First-principles data

Ta3NbC4 (I4/mmm, No. 139) (-0.75% uniaxial strain along [100]) was studied in PBEsol, where its density of states within about 0.2 eV of the Fermi energy equals 0.315 states/eV per atom, its energy relative to the unstrained structure equals 1.664 meV per atom and its uniaxial normal stress (compression negative) equals -6.030 GPa.
Within PBE, MnCoPd2 (Pmmm) (+2.4% biaxial strain in the (100) plane, other dimensions held) is found to have a density of states within about 0.2 eV of the Fermi energy of 0.874 states/eV per atom, a ⟨vF⟩ of 3.015 10⁵ m/s, a spin polarization around the Fermi energy of -65.79 %, a largest single-site spin moment (m_max) of 3.814 μB, an energy relative to the unstrained structure of 17.09 meV per atom and a mean biaxial stress (tension positive) of 7.650 GPa.
Within PBEsol, ZrNbC2 (P4/mmm, No. 123) is found to have a density of states within about 0.2 eV of the Fermi energy of 0.317 states/eV per atom and a ⟨vF⟩ of 6.659 10⁵ m/s.
Mo2As2O (R-3m) (+1.5% uniaxial strain along [0001]) was studied in LAK, where its density of states within about 0.2 eV of the Fermi energy equals 0.735 states/eV per atom, its energy relative to the unstrained structure equals 2.182 meV per atom and its uniaxial normal stress (compression negative) equals 2.086 GPa.
Mn6AlIn (Pm-3, No. 200) was studied in PBE, where its density of states within about 0.2 eV of the Fermi energy equals 1.477 states/eV per atom, its spin polarization around the Fermi energy equals 34.18 % and its largest single-site spin moment (m_max) equals 0.660 μB.
Within PBEsol, NiCuAl3 (P3m1, No. 156) is found to have a density of states within about 0.2 eV of the Fermi energy of 0.198 states/eV per atom, an unscreened plasma energy averaged over polarisation directions of 5.713 eV, a Drude plasma frequency for light polarized in the basal plane of 6.016 eV, a Drude ħω_p (c-axis component) of 5.053 eV, a direction-averaged ρλ of 14.33 10⁻¹⁶ Ω m² and a (ρλ)_ab of 13.02 10⁻¹⁶ Ω m².
Cu2TiPd (P4/mmm) was studied in LDA, where its density of states within about 0.2 eV of the Fermi energy equals 1.704 states/eV per atom, its ⟨vF⟩ equals 1.654 10⁵ m/s, its spin polarization around the Fermi energy equals 5.03 % and its largest single-site spin moment (m_max) equals 0.159 μB.
Within PBE+rVV10L, CoNiGeSi (P21) (+3% uniaxial strain along [010]) is found to have a density of states within about 0.2 eV of the Fermi energy of 0.465 states/eV per atom.
TiMoCSi (R3m, No. 160) was studied in r2SCAN, where its density of states within about 0.2 eV of the Fermi energy equals 0.735 states/eV per atom and its ⟨vF⟩ equals 3.547 10⁵ m/s.
Within SCAN, Na2ZrWS4 (P-6m2, No. 187) is found to have a density of states within about 0.2 eV of the Fermi energy of 0.584 states/eV per atom.
Within TPSS, Zr2InTe3 (P-3m1, No. 164) is found to have a density of states within about 0.2 eV of the Fermi energy of 0.471 states/eV per atom.
Within PBEsol, a nanosheet of WMoTe4 (+1% biaxial strain in its plane) is found to have a density of states within about 0.2 eV of the Fermi energy of 0.187 states/eV per atom, an energy relative to the unstrained structure of 2.561 meV per atom and an average in-plane stress σ2D (+ tensile, − compressive) of 1.250 N/m.
Pd2SeTe (P-6m2, No. 187) (-2% biaxial strain in the (0001) plane) was studied in LDA, where its density of states within about 0.2 eV of the Fermi energy equals 0.538 states/eV per atom.
CoNi3GeSi3 (Pm, No. 6) was studied in WC, where its density of states within about 0.2 eV of the Fermi energy equals 0.295 states/eV per atom.
SnN (Fm-3m) was studied in LDA, where its density of states within about 0.2 eV of the Fermi energy equals 0.452 states/eV per atom and its ⟨vF⟩ equals 8.136 10⁵ m/s.
Within WC, GaP (P63/mmc) is found to have a density of states within about 0.2 eV of the Fermi energy of 0.365 states/eV per atom.